Simulation summary

Compound & System & Functional & Remark & Surface excess stress per side of the slab, parallel to the 5.01 Å cell axis (negative if compressive) [N/m] & Excess stress per surface transverse to the 5.01 Å cell edge (positive values tensile) [N/m] & Magnitude of the excess shear stress per face along the 5.01 Å cell edge [N/m] \\
\hline
freestanding (001)-oriented HfO$_2$ thin film 5 cation layers thick, cut from the ferroelectric orthorhombic Pca2_1 phase & polar axis along c, clean surfaces, labeled by the as-cut polarization & r2SCAN+rVV10 & not checked against measurements; the film left that phase as it relaxed, and what it became depends on the search & 0.32 & 5.28 & 0.91 \\